Q: What does HSE06 on r²SCAN geometries give for a Ga atom (bonded to 5 O; 2.90 Å from the defect) at interstitial H (charge -1; as a hydroxyl; nearest metals Ga at 2.4 Å, Ga at 2.5 Å, Ga at 2.6 Å, Ga at 2.6 Å and Ga at 2.9 Å) in amorphous Ga-Zn-O with Ga:Zn = 5:1 (remark: such values missed their lab check; a learned potential made the glass; metals trap two of the electrons; includes a lasting rearrangement of the glass)?
A: The nuclear quadrupole coupling constant C_Q of ⁷¹Ga is 13.6 MHz.

Task: estimate the r²SCAN ΔSCF on r²SCAN+rVV10 geometries result for an F atom (bonded to Pt of the surface; F-surface Pt 1.95 Å) of reacted ClF3 (split into ClF (on Pt) and 2 × F (on Pt)) on bare Pt(111) slab (surface coverage 0.94 nm⁻²) (remark: not checked against measurements; other products may be lower).
Answer: ΔEB(F 1s) + Φ(adsorbate-free surface), relative to the average over 3 F bonded to Cl in gaseous ClF3 -6.02 eV, initial-state part of the F 1s shift (relative to F bonded to Cl in gaseous ClF3, a mean over 3 such atoms, after adding the adsorbate-free surface's work function) -2.52 eV and final-state (screening) part of the F 1s shift (relative to F bonded to Cl in gaseous ClF3, a mean over 3 such atoms, after adding the adsorbate-free surface's work function) -3.50 eV

Task: estimate the LAK on r²SCAN geometries result for an O atom (bonded to 1 In, 1 Ga and 1 Zn at 1.91 to 2.22 Å) in In-Ga-Zn oxide (amorphous, 3:2:1 metal atomic ratio) (undefected host, quenched structure no. 6) (remark: such values missed their lab check; a learned potential made the glass).
Answer: ¹⁷O C_Q 3.84 MHz

Q: What does r²SCAN ΔSCF give for an O atom (of a hydroxyl; neighbours Ga at 1.92 Å (which has 4 O), Zn at 2.11 Å (5 O), Zn at 2.19 Å (4 O); H at 0.987 Å; 0.99 Å from the defect) at interstitial H (charge -1; as a hydroxyl; nearest metals Ga at 2.5 Å, Zn at 2.6 Å, Zn at 2.6 Å, Zn at 2.9 Å and Ga at 2.9 Å) in In-Ga-Zn oxide (amorphous, 1:1:4 metal atomic ratio) (remark: a learned potential made the glass; it may ionize in a larger cell; metals trap two of the electrons, and in HSE06 such forms are almost never as stable as charge +1; without the cell's charged background, about 0.2 eV higher per unit of positive charge)?
A: The ΔEB(O 1s) with respect to the pristine-film O average is 1.69 eV.

Task: estimate the hybrid DFT (HSE06) result for a N-on-O substitution adjacent to a Zn self-interstitial (N_O–Zn_i) in B4 ZnO (energetically preferred configuration in each charge state) (remark: not checked against measurements).
Answer: relaxation volume in charge state +1 with the Fermi level at the valence band maximum 13.6 Å^3, relaxation volume (charge state +1, electron reservoir at the CBM) 16.2 Å^3, biaxial strain coefficient of the formation energy ((001) plane, tensile strain positive) in charge state +1, Fermi energy at the valence-band maximum -125 meV/%, rate of change of the formation energy with uniaxial-stress tensile strain along [100], q = +1, Fermi energy at the valence band edge, lowest value over orientations -58 meV/% and max. dE_f/dε over orientations (uniaxial stress ∥ [100], tensile ε > 0, q = +1, EF = E_VBM) -18 meV/%

Task: estimate the r²SCAN+rVV10 result for a rearranged form of bare C54-TiSi2(001), after adsorbing 7.7 I per nm² (1.57 nm² slab cell) (remark: a rebuilt layer, which a real surface needn't reach).
Answer: nbb,broken per simulation cell 17

Task: estimate the LAK on r²SCAN geometries result for an In atom (bonded to 5 O at 2.04 to 2.27 Å) in In-Ga-Zn oxide (amorphous, 1:4:1 metal atomic ratio) (undefected host, quenched structure no. 7) (remark: such values missed their lab check, which had only other elements; a learned potential made the glass; the sign means little, as η is near 1).
Answer: ¹¹⁵In NQCC (C_Q) -104 MHz

Q: What does HSE06 ΔSCF on r²SCAN+rVV10 geometries give for a C atom (bonded to 3 H and In; C-In 2.16 Å) of intact adsorbed InMe3 on clean monoclinic ZrO2(-111) surface (surface coverage 0.75 nm⁻²) (remark: not checked against measurements)?
A: The EB(C 1s) − EB(C 1s, C bonded to 3 H and In in gas-phase InMe3) is -1.03 eV.